Simulation summary

crystal	symmetry	case	method	remark	result
FeCoPtNi	I-4m2, #119	-	DFT (PBEsol)	without LO-TO splitting	highest phonon wavenumber at q = 0 (without LO–TO splitting) 243 cm-1
MgHf2S4	C2/m, #12	-	DFT (PBEsol)	-	volume 19.1 Å³ per atom
Cu2SnSSe2(110) slab	Cmc2_1, #36	film 17.6 angstroms in thickness	r²SCAN+D3(BJ)-ATM	-	EA 4.84 eV
NiCu3Al2	P3m1, #156	point defect Pt_Ni (next to 6 Cu and 6 Ni), 16.7% Pt doping	r2SCAN meta-GGA	-	DOS near EF (about ±0.4 eV) 0.440 states/eV per atom; spin polarization near the Fermi level -9.64 %
CaMgPd	Pnma	(001) surface, 12.6 Å film	HSE06 hybrid DFT	doubtful: it includes the strain energy of another functional's geometry	surface energy 0.85 J/m2
TiSn2PtSe8	P3m1, #156	point defect Ta_Sn (site 1 of 2), 1 of 6 replaced	r²SCAN+rVV10	doubtful	substitution energy E_sub -1.16 eV
F6K2LiNi	Fm-3m	Rb-for-K substitution, 1 in 6	DFT (PBEsol)	-	DOS near EF (about ±0.4 eV) 0.273 states/eV per atom; spin polarization near the Fermi level 90.18 %; net spin magnetic moment per cell 3 Bohr magnetons; highest spin magnetic moment among all atomic sites 0.816 Bohr magnetons
Pb4GeTe5	R-3m	(11-20) surface, 4.5 Å film	HSE06 hybrid DFT	-	calculated energy gap 1.47 eV
NaPdPS4	Fmmm, #69	neutral point defect V_S, 28-atom supercell	HSE06 hybrid DFT	-	calculated largest gap near EF 2.127 eV; calculated occupied-unoccupied gap 2.127 eV
Zr5Al2Sb	Fmmm, #69	-	r2SCAN meta-GGA	-	lattice parameter along the a axis 10.38 angstrom; b lattice parameter 10.38 angstrom; unit-cell parameter c 12.57 angstrom
Ta3W2Mo2(001) slab	P-1, #2	film 11.9 angstroms in thickness	r2SCAN meta-GGA	-	work function 4.40 eV
MgY4Ga3	P4/mmm, #123	neutral point defect V_Mg, 32-atom cell, chemical potentials of the pure elements	DFT (PBEsol)	-	E_form 0.37 eV
YScCSe(11-20) slab	P6_3mc, #186	film 5.4 angstroms in thickness	HSE06 hybrid DFT	-	calculated Eg^dir 1.082 eV
YSc2In3N6	P4/mmm, #123	neutral point defect V_Y, 48-atom cell, chemical potentials of the pure elements	r2SCAN meta-GGA	-	E_form 9.60 eV
HgZn2Te3	Cc, #9	-	MACE-MPA-0 (machine-learned potential)	-	volume 32.0 Å³ per atom
SnPtS3Te	P3m1, #156	point defect P_S (site 2 of 3), 1 of 12 replaced	r²SCAN+rVV10	-	substitution energy E_sub 0.72 eV